A surface Si atom (bonded to 4 Ni and Si, and to N of the adsorbate; 0.1 Å above the adsorbate-free surface's top heavy atom) beside adsorbed atomic N on bare NiSi(010), in the setting Pnma, whose b is the shortest axis (coverage 0.89 per nm²) was studied in r2SCAN+rVV10 (remark: the thin slab distorts; the surface is metastable, as it has a lower form), where its length of the shortest silicon–nickel bond equals 2.26 Å, its maximum bond distance r_max(Si–Ni) equals 2.43 Å, its length of the Si–Si bond equals 2.62 Å and its surface–adsorbate Si–N bond length equals 1.75 Å.